DFT results

Ir₂CoMnSi₂ in P2₁/m, No. 11 was studied in r2SCAN, where its enthalpy of formation equals -0.57 eV/atom. Within HSE06, MgLi₂O₂ in Fdd2, No. 43 is found to have a calculated Eg of 5.69 eV. Within HSE06, PbBiCuFe2S6 in Cm is found to have an Eg^HSE06 of 1.52 eV. InNi₂Nb₂ in P4/mbm, No. 127 was studied in r2SCAN, where its volume equals 15.4 Å³ per atom. RbCdIn2P3 in P63/mmc was studied in r2SCAN, where its volume equals 27.1 Å³ per atom. CuZrCl6 in C2 was studied in r2SCAN, where its calculated direct gap Eg^dir equals 1.29 eV. Within r2SCAN, SnCuTa₂As₄ in I4̄2m, No. 121 is found to have a shear modulus G of 12 GPa and an elastic modulus (E) of 33 GPa. Nb₃EuS₆ in P6₃22, No. 182 was studied in r2SCAN, where its volume equals 21.5 Å³ per atom.